{"compound": "ScPd₂Sb", "space_group": "Pmmn", "system": "recoil-free γ-ray resonance absorption by antimony-121", "method": "r2SCAN", "Sb isomer shift relative to InSb [mm/s]": 1.97, "antimony nuclear quadrupole coupling e²Qq [mm/s]": 7.86, "V_zz(Sb) [×10²¹ V/m²]": -17.9, "η of the EFG at Sb": 0.15}
{"compound": "Ca₂ZnSb₂", "space_group": "Cmc2₁", "method": "HSE06", "calculated lowest direct bandgap [eV]": 1.00, "calculated fundamental gap including spin–orbit effects [eV]": 0.49, "calculated E_g^dir (with SOC) [eV]": 0.82}
{"compound": "NbTe₂", "space_group": "Fmm2", "method": "r²SCAN+rVV10", "Im ε_inter at ħω = 0.5 eV": 6.4, "Im ε_inter at ħω = 0.75 eV": 7.6, "Im ε_inter at ħω = 1 eV": 7.9, "Im ε_inter at ħω = 1.25 eV": 7.9, "Im ε_inter at ħω = 1.5 eV": 6.9, "Im ε_inter at ħω = 2 eV": 6.9}
{"compound": "K₂OsO₃", "space_group": "P6₃/m", "method": "r²SCAN shifted to the HSE06 gap", "threshold energy for direct absorption of 1 per micrometer [eV]": 3.24, "calculated absorption onset relative to the band gap [eV]": 0.02, "threshold energy for direct absorption of 10 per micrometer [eV]": 5.91, "direct contribution to the absorption coefficient at 589 nm [per μm]": 0.00, "ideal solar conversion efficiency of a 0.5 micron thick PV cell without phonon-assisted absorption [%]": 0.7}
{"compound": "K₂InTiI₆", "space_group": "P1", "method": "r²SCAN+U+rVV10", "net magnetization [μ_B/atom]": 0.0}
{"compound": "CsCeSeS", "space_group": "P-6m2", "method": "r²SCAN+rVV10", "occupied Se 4p band center relative to the valence band maximum [eV]": -2.57, "3p orbital population per S atom (occupied states)": 4.9, "occupied S 3p band center relative to the valence band maximum [eV]": -3.00}
{"compound": "Mo₂Rh₂Pt", "space_group": "C2/c", "method": "r2SCAN", "density of electronic states at ε_F [per eV per atom]": 0.80}
{"compound": "TlAuPuTe3", "space_group": "Cmcm", "method": "r²SCAN+rVV10", "average Bader volume per Tl atom [Å^3]": 29.8, "average Bader volume per Au atom [Å^3]": 25.0, "average Bader volume per Pu atom [Å^3]": 21.3, "average Bader volume per Te atom [Å^3]": 36.0}
{"compound": "SrMg₂GaSi", "space_group": "I4mm", "method": "r2SCAN", "shear modulus of elasticity [GPa]": 42.0, "E [GPa]": 98.9, "Poisson's ratio ν": 0.18, "theoretical density [g/cc]": 3.35, "hydrostatic bulk modulus [GPa]": 50.9, "universal elastic anisotropy index": 0.14}
{"compound": "C₉H₅BrO₂", "space_group": "P2₁", "method": "r²SCAN+rVV10", "elastic tensor component C44 [GPa]": 6.7, "elastic tensor component C55 [GPa]": 2.6, "elastic tensor component C66 [GPa]": 9.0, "elastic tensor component C15 [GPa]": 0.1, "elastic tensor component C25 [GPa]": -0.5, "elastic tensor component C35 [GPa]": 1.9}
{"compound": "CaYAl4", "space_group": "F-43m", "method": "r2SCAN", "4d orbital population per Y atom (occupied states)": 2.2, "E_F-referenced center of mass of the occupied Y 4d partial DOS [eV]": -1.87, "3p orbital population per Al atom (occupied states)": 2.4, "E_F-referenced center of mass of the occupied Al 3p partial DOS [eV]": -3.00}
{"compound": "C₁₆H₁₂FeN₈", "space_group": "C2/c", "method": "r²SCAN+rVV10", "3d orbital population per Fe atom (occupied states)": 6.5, "occupied Fe 3d band center relative to the valence band maximum [eV]": -1.17, "2p orbital population per C atom (occupied states)": 2.5, "occupied C 2p band center relative to the valence band maximum [eV]": -5.87, "2p orbital population per N atom (occupied states)": 3.4, "occupied N 2p band center relative to the valence band maximum [eV]": -5.14}